Simulation summary

## gaseous MnOBr⁻, sextet, anion of: bromooxomanganese
ωB97X-D3(BJ) results
Mn–O distance: 1.694 Å
Mn–Br distance: 2.465 Å
bond angle ∠(Br–Mn–O): 180 °

## gaseous Mn(acac)2, acac: acetylacetonato
PBE0-D3(BJ) results
Mn-O internuclear separation (center-ligand): 2.023 Å
IAO charge on the central Mn: 1.41 e
Bader partial charge on the Mn centre: 1.54 e

## gaseous Mn(OH)⁺, sextet, cation of: hydroxomanganese
ωB97X-D3(BJ) results
Mn–O distance: 1.737 Å